DFT results

NaReCl6 in C2/m | r2SCAN+rVV10 | volume per atom: 24.9 Å^3/atom
Ir1 Ni1 Y2 in P2₁/m | DFT-r2SCAN | volume per atom: 20.8 Å^3/atom